First-principles data

Q: What does r2SCAN+U give for BaVO3 [I4/mcm]?
A: The ΔHf is -2.88 eV per atom.

Q: What does DFT (r2SCAN) give for YGa3Ge [P21/m]?
A: The ΔHf is -0.45 eV per atom.

Q: What does DFT (r2SCAN) give for Sr2ZnI6 [P-1]?
A: The ΔHf is -1.53 eV per atom.

Task: estimate the DFT (r2SCAN) result for Ge3Se4 [P-3, trigonal].
Answer: ΔHf -0.27 eV per atom

Task: estimate the DFT (r2SCAN) result for SrZr2VN5 [Cmc2_1, orthorhombic].
Answer: ΔHf -1.32 eV per atom

Q: What does r2SCAN+U+rVV10 give for Nb2VO7 [C2, monoclinic]?
A: The ΔHf is -2.79 eV per atom.

Task: estimate the r2SCAN+rVV10 result for LaBi3O6 [P-1, triclinic] (spin polarization neglected).
Answer: ΔHf -1.95 eV per atom

Q: What does HSE06+D3 give for TiW2O7 [C2/c, monoclinic]?
A: The ΔHf is -2.25 eV per atom.